Calculated properties

r2SCAN+rVV10 with HSE06 band edges gives InGa3N4(010) (Cm) [wurtzite (11-20)] with a Ca3WO6(001) (P21/c) overlayer a valence offset (film less substrate) of -2.35 eV and a conduction offset (film less substrate) of 0.0825 eV.

r2SCAN+rVV10 with HSE06 band edges gives Pn-3m Cu2O(110) on Fd-3m Si(110), fit 2 a valence offset (film less substrate) of -0.654 eV and a conduction offset (film less substrate) of 0.182 eV.

r2SCAN+rVV10 with HSE06 band edges predicts that Pnma GeSe(100) on R-3m B(10-11) has a valence offset (film less substrate) of -0.829 eV and a conduction offset (film less substrate) of -1.55 eV.

r2SCAN+rVV10 with HSE06 band edges gives CaSb2O6(11-20) (P-31m) with a LiTa3O8(010) (C2/c) overlayer a valence offset (film less substrate) of 0.456 eV and a conduction offset (film less substrate) of 0.557 eV.

r2SCAN+rVV10 with HSE06 band edges predicts that Ge(100) (Fd-3m) with a Ba2ZnO3(001) (C2/c) overlayer has a valence offset (film less substrate) of -2.99 eV and a conduction offset (film less substrate) of 0.806 eV.

r2SCAN+rVV10 with HSE06 band edges gives C2/c SrAl4O7(100) on P42/mnm GeO2(100) a valence offset (film less substrate) of 0.778 eV and a conduction offset (film less substrate) of 2.62 eV.

r2SCAN+rVV10 with HSE06 band edges predicts that F-43m HoNiSb(110) on P21/c As2Se3(010) (remark: 4f levels left out) has a valence offset (film less substrate) of 0.954 eV and a conduction offset (film less substrate) of -0.597 eV.

r2SCAN+rVV10 with HSE06 band edges predicts that P42/mnm ZnSb2O6(100) on F-43m BP(110) has a valence offset (film less substrate) of -2.54 eV and a conduction offset (film less substrate) of -1.68 eV.

r2SCAN+rVV10 with HSE06 band edges gives NaBr(100) (Fm-3m) with a MgRh2O4(100) (Fd-3m) overlayer a valence offset (film less substrate) of 1.55 eV and a conduction offset (film less substrate) of -0.666 eV.

r2SCAN+rVV10 with HSE06 band edges gives GeTe(111) (Fm-3m) with a MgTiO3(0001) (R-3) overlayer, lattice match 2 a valence offset (film less substrate) of -4.14 eV and a conduction offset (film less substrate) of 0.842 eV.

r2SCAN+rVV10 with HSE06 band edges gives CuAlTe2(103) (I-42d) with an AgGaSe2(103) (I-42d) overlayer a valence offset (film less substrate) of -0.569 eV and a conduction offset (film less substrate) of -1.29 eV.

r2SCAN+rVV10 with HSE06 band edges predicts that Si2N2O(110) (Cmc21) with a Gd2Ti2O7(100) (Fd-3m) overlayer (remark: 4f levels left out) has a valence offset (film less substrate) of 0.385 eV and a conduction offset (film less substrate) of -1.77 eV.

r2SCAN+rVV10 with HSE06 band edges predicts that CrN(100) (Fm-3m) with a Li3Sb(110) (Fm-3m) overlayer has a valence offset (film less substrate) of 0.936 eV and a conduction offset (film less substrate) of 0.345 eV.

r2SCAN+rVV10 with HSE06 band edges gives Ge(111) (Fd-3m) with a SrMg2As2(0001) (P-3m1) overlayer a valence offset (film less substrate) of -0.939 eV and a conduction offset (film less substrate) of 0.249 eV.

r2SCAN+rVV10 with HSE06 band edges gives CuInS2(110) (I-42d) with a ZrMo2O8(001) (C2/c) overlayer a valence offset (film less substrate) of -3.20 eV and a conduction offset (film less substrate) of -0.0606 eV.

r2SCAN+rVV10 with HSE06 band edges predicts that Cs2O(0001) (R-3m) with a ZnSe(110) (F-43m) overlayer has a valence offset (film less substrate) of -2.03 eV and a conduction offset (film less substrate) of -1.96 eV.